Calculated properties

Crystal, Space group, Method, Formation energy [eV/atom]
SrMnCr2O8, P-3m1, r2SCAN+U, -2.15
LaNi2Sn2, P4/nmm, DFT (r2SCAN), -0.57
Rb3SmDy2Se6, C2/m, r2SCAN+rVV10, -2.04
La3FeC3, Cmcm, DFT (r2SCAN), -0.14
BaRhTaO6, P312, DFT (r2SCAN), -2.22
Cs3KTl2H6, P-3m1, r2SCAN+rVV10, -0.23
Na3Ir2O6, R-3, DFT (r2SCAN), -1.25
TmZnGa, P6_3/mmc, DFT (r2SCAN), -0.63
La3CoBi, Pm, r2SCAN+rVV10, -0.54
Ti2V, Cmmm, DFT (r2SCAN), 0.03
NaLaOsO6, P312, DFT (r2SCAN), -1.91
Ta3Ru2Pt, Pmma, DFT (r2SCAN), -0.42
Ni2RhSi4, R-3m, DFT (r2SCAN), -0.45
Ta3Nb4Au, Pmmm, DFT (r2SCAN), -0.03
La6P2Te3S, C2/m, r2SCAN+rVV10, -2.00
Sc2Rh5ZnSi2, P4/mbm, DFT (r2SCAN), -0.98
RbTl2NbBr8, P2/m, r2SCAN+rVV10, -1.11
Na6MnTe4, P6_3mc, r2SCAN+rVV10, -1.02
C11H14N2O7S, P2_1, r2SCAN+rVV10, -0.43
NaAsTe2, C2, r2SCAN+rVV10, -0.42
Ba8RhAs3Cl4, R-3m, r2SCAN+rVV10, -1.84
La6Co2Rh, P-31m, r2SCAN+rVV10, -0.12
Ca5MgGa2, I4/mcm, DFT (r2SCAN), -0.30
PaOI, R-3m, r2SCAN+rVV10, -2.44
Sc6ZnSb2, P-62m, DFT (r2SCAN), -0.68
CaPdZnSn2, I-4m2, DFT (r2SCAN), -0.49
Tl2AgCrBr6, P2_1/c, r2SCAN+U+rVV10, -0.86
ScZnGa4, Immm, DFT (r2SCAN), -0.28
BaPuO4, Pbcm, DFT (r2SCAN), -3.02
CsZnRuF6, Imma, DFT (r2SCAN), -2.43
Cu7Ag, Cmmm, DFT (r2SCAN), 0.06
Ba2Zn(P3O9)2(O2)5, C2/c, DFT (r2SCAN), -1.79